First-principles data

| compound | space group | theory | shear modulus [GPa] | Young's modulus [GPa] |
|---|---|---|---|---|
| Zr5Si2P2 | Cmce | r2SCAN | 56 | 149 |